compound & symmetry & theory & result & experiment \\
\hline
strontium hafnium nitride (SrHfN₂) & P4/nmm, no. 129 & r2SCAN+rVV10 & V/N 16.5 Å3/atom & - \\
zircon-type LuVO₄ & - & Boltzmann equation in r2SCAN & anisotropy factor κ_lat(max)/κ_lat(min) at room temperature from the BTE with the r2SCAN meta-GGA 1.21; lowest directional κL at room temperature (r2SCAN, phonon BTE) 6.44 W/mK; average frequency-normalised phonon broadening at room temperature at the r2SCAN level 2.3 %; average lattice thermal conductivity at room temperature from the Boltzmann transport equation with r2SCAN 6.88 W/mK & thermal conductivity 8 W/(m K) (single crystal, along c, undoped, approximate literature average) \\
RbF·H₂O & Pnma, no. 62 & the Bethe-Salpeter equation (on r2SCAN's bands, from G0W0's gap) & computed lowest dipole-allowed excitonic transition energy (using the G_0W_0 gap) 8.27 eV & - \\
Bi₂₄Sb₂O₄₁ & P222, no. 16 & DFT (r2SCAN) & maximum thickness-mode coupling k_t² for longitudinal bulk acoustic waves 0.4 %; maximum longitudinal piezoelectric strain coefficient 8.6 pC/N; maximum longitudinal piezoelectric constant e33 0.41 C m⁻²; largest transverse piezoelectric stress coefficient e31,f of a film clamped in plane 1.23 C m⁻²; maximum longitudinal piezoelectric voltage coefficient 19.1 mV m/N; maximum energy harvesting figure of merit e31,f²/ε 2.6 GPa & - \\